CsCl-type AgY, DFT-r2SCAN optimised crystal structure
functional: HSE
resistivity–mean free path product, constant-λ approximation: 12.5 ×10⁻¹⁶ Ω m²

orthorhombic Al3Hf2 (Fdd2, orthorhombic), after r2SCAN structural relaxation, unit cell with c < a < b
functional: LAK
ρλ along the a axis at constant λ: 20.3 ×10⁻¹⁶ Ω m²
ρ₀λ product along b (constant mean free path approximation): 24.5 ×10⁻¹⁶ Ω m²
ρ₀λ product along c (constant mean free path approximation): 13.8 ×10⁻¹⁶ Ω m²
resistivity × mean free path (constant MFP, based on direction-averaged conductivity): 18.4 ×10⁻¹⁶ Ω m²

tetragonal hafnium silicon selenide (P4/nmm, tetragonal), DFT-r2SCAN optimised crystal structure
functional: r²SCAN
ρλ along the a axis at constant λ: 22.5 ×10⁻¹⁶ Ω m²
ρ₀λ product along c (constant mean free path approximation): 155 ×10⁻¹⁶ Ω m²
resistivity × mean free path (constant MFP, based on direction-averaged conductivity): 31.5 ×10⁻¹⁶ Ω m²

hexagonal Co6ZrGe6 (P6/mmm, hexagonal), DFT-r2SCAN optimised crystal structure
functional: r2SCAN + SOC
ρλ along the a axis at constant λ: 31.8 ×10⁻¹⁶ Ω m²
ρ₀λ product along c (constant mean free path approximation): 7.60 ×10⁻¹⁶ Ω m²
resistivity × mean free path (constant MFP, based on direction-averaged conductivity): 15.4 ×10⁻¹⁶ Ω m²

orthorhombic Cu2BaP4 (Fddd, orthorhombic), relaxed using the r2SCAN functional, a the shortest axis and c the longest
functional: HSE
remark: its Fermi surface is small, so slight doping could change this greatly
ρλ along the a axis at constant λ: 325 ×10⁻¹⁶ Ω m²
ρ₀λ product along b (constant mean free path approximation): 285 ×10⁻¹⁶ Ω m²
ρ₀λ product along c (constant mean free path approximation): 286 ×10⁻¹⁶ Ω m²
resistivity × mean free path (constant MFP, based on direction-averaged conductivity): 298 ×10⁻¹⁶ Ω m²

LaPdCd2 (Cmcm), r2SCAN structure, axes a < c < b
functional: r²SCAN
ρλ along the a axis at constant λ: 14.3 ×10⁻¹⁶ Ω m²
ρ₀λ product along b (constant mean free path approximation): 40.0 ×10⁻¹⁶ Ω m²
ρ₀λ product along c (constant mean free path approximation): 25.0 ×10⁻¹⁶ Ω m²
resistivity × mean free path (constant MFP, based on direction-averaged conductivity): 22.2 ×10⁻¹⁶ Ω m²

ZrCl (R-3m), r2SCAN structure
functional: LAK
remark: without dispersion, so weakly bound layers or chains may lie too far apart; the lattice has imaginary phonons at 295 K in one or more functionals
ρλ along the a axis at constant λ: 86.6 ×10⁻¹⁶ Ω m²
ρ₀λ product along c (constant mean free path approximation): 3840 ×10⁻¹⁶ Ω m²
resistivity × mean free path (constant MFP, based on direction-averaged conductivity): 128 ×10⁻¹⁶ Ω m²

inverse perovskite InTi3C, DFT-r2SCAN optimised crystal structure
functional: GGA-PBEsol
resistivity–mean free path product, constant-λ approximation: 16.5 ×10⁻¹⁶ Ω m²

tetragonal ZrGeTe (P4/nmm, tetragonal), DFT-r2SCAN optimised crystal structure
functional: r²SCAN
ρλ along the a axis at constant λ: 22.3 ×10⁻¹⁶ Ω m²
ρ₀λ product along c (constant mean free path approximation): 167 ×10⁻¹⁶ Ω m²
resistivity × mean free path (constant MFP, based on direction-averaged conductivity): 31.4 ×10⁻¹⁶ Ω m²

L12 TaIr3 (Pm-3m), r2SCAN structure
functional: r2SCAN + SOC
resistivity–mean free path product, constant-λ approximation: 14.4 ×10⁻¹⁶ Ω m²

monoclinic La3Ge3Cl2 (C2/m, monoclinic), crystal structure from r²SCAN, cell edges b, c, a in order of increasing length
functional: LAK
remark: without dispersion, so weakly bound layers or chains may lie too far apart
resistivity × mean free path (constant MFP, based on direction-averaged conductivity): 51.9 ×10⁻¹⁶ Ω m²

orthorhombic Pd3S (Cmcm, orthorhombic), crystal structure from r²SCAN, cell edges b, c, a in order of increasing length
functional: GGA-PBEsol
ρλ along the a axis at constant λ: 19.7 ×10⁻¹⁶ Ω m²
ρ₀λ product along b (constant mean free path approximation): 36.1 ×10⁻¹⁶ Ω m²
ρ₀λ product along c (constant mean free path approximation): 35.3 ×10⁻¹⁶ Ω m²
resistivity × mean free path (constant MFP, based on direction-averaged conductivity): 28.1 ×10⁻¹⁶ Ω m²

tetragonal AgHf2 (I4/mmm, tetragonal), DFT-r2SCAN optimised crystal structure
functional: GGA-PBEsol
ρλ along the a axis at constant λ: 19.8 ×10⁻¹⁶ Ω m²
ρ₀λ product along c (constant mean free path approximation): 18.9 ×10⁻¹⁶ Ω m²
resistivity × mean free path (constant MFP, based on direction-averaged conductivity): 19.5 ×10⁻¹⁶ Ω m²

monoclinic Cu8Rb3S6 (C2/m, monoclinic), crystal structure from r²SCAN, cell edges b, c, a in order of increasing length
functional: LAK
resistivity × mean free path (constant MFP, based on direction-averaged conductivity): 51.6 ×10⁻¹⁶ Ω m²

gold, DFT-r2SCAN optimised crystal structure
functional: r²SCAN
resistivity–mean free path product, constant-λ approximation: 8.52 ×10⁻¹⁶ Ω m²

niobium tin carbide MAX phase, DFT-r2SCAN optimised crystal structure
functional: HSE
ρλ along the a axis at constant λ: 10.0 ×10⁻¹⁶ Ω m²
ρ₀λ product along c (constant mean free path approximation): 18.4 ×10⁻¹⁶ Ω m²
resistivity × mean free path (constant MFP, based on direction-averaged conductivity): 11.8 ×10⁻¹⁶ Ω m²

monoclinic Mo2As3 (C2/m, monoclinic), crystal structure from r²SCAN, cell edges b, c, a in order of increasing length
functional: LAK
resistivity × mean free path (constant MFP, based on direction-averaged conductivity): 36.4 ×10⁻¹⁶ Ω m²

tetragonal Pd2LaSi2 (I4/mmm, tetragonal)
functional: r²SCAN
remark: not checked against measurements
ρλ along the a axis at constant λ: 15.4 ×10⁻¹⁶ Ω m²
ρ₀λ product along c (constant mean free path approximation): 8.58 ×10⁻¹⁶ Ω m²
direction-averaged ρ₀λ product (constant mean free path approximation): 12.2 ×10⁻¹⁶ Ω m²

SrPdSn3 (I4mm), r2SCAN structure
functional: HSE
ρλ along the a axis at constant λ: 17.1 ×10⁻¹⁶ Ω m²
ρ₀λ product along c (constant mean free path approximation): 25.3 ×10⁻¹⁶ Ω m²
resistivity × mean free path (constant MFP, based on direction-averaged conductivity): 19.1 ×10⁻¹⁶ Ω m²

alpha-zirconium monosilicide (Pnma, orthorhombic), crystal structure from r²SCAN, cell edges b, c, a in order of increasing length
functional: r2SCAN + SOC
ρλ along the a axis at constant λ: 31.5 ×10⁻¹⁶ Ω m²
ρ₀λ product along b (constant mean free path approximation): 30.9 ×10⁻¹⁶ Ω m²
ρ₀λ product along c (constant mean free path approximation): 33.5 ×10⁻¹⁶ Ω m²
resistivity × mean free path (constant MFP, based on direction-averaged conductivity): 32.0 ×10⁻¹⁶ Ω m²

alpha-Ti (P63/mmc), r2SCAN structure
functional: HSE
remark: the lattice has imaginary phonons at 295 K in one or more functionals
ρλ along the a axis at constant λ: 14.1 ×10⁻¹⁶ Ω m²
ρ₀λ product along c (constant mean free path approximation): 12.0 ×10⁻¹⁶ Ω m²
resistivity × mean free path (constant MFP, based on direction-averaged conductivity): 13.3 ×10⁻¹⁶ Ω m²

tetragonal Sn2AgLi2 (I4_1/amd, tetragonal), DFT-r2SCAN optimised crystal structure
functional: r²SCAN
ρλ along the a axis at constant λ: 19.6 ×10⁻¹⁶ Ω m²
ρ₀λ product along c (constant mean free path approximation): 29.7 ×10⁻¹⁶ Ω m²
resistivity × mean free path (constant MFP, based on direction-averaged conductivity): 22.1 ×10⁻¹⁶ Ω m²

AlB2-type scandium diboride
functional: GGA-PBEsol
remark: not checked against measurements
ρλ along the a axis at constant λ: 9.16 ×10⁻¹⁶ Ω m²
ρ₀λ product along c (constant mean free path approximation): 11.0 ×10⁻¹⁶ Ω m²
direction-averaged ρ₀λ product (constant mean free path approximation): 9.71 ×10⁻¹⁶ Ω m²

TiAl3-type Ga3Nb, DFT-r2SCAN optimised crystal structure
functional: r²SCAN
ρλ along the a axis at constant λ: 60.8 ×10⁻¹⁶ Ω m²
ρ₀λ product along c (constant mean free path approximation): 43.1 ×10⁻¹⁶ Ω m²
resistivity × mean free path (constant MFP, based on direction-averaged conductivity): 53.5 ×10⁻¹⁶ Ω m²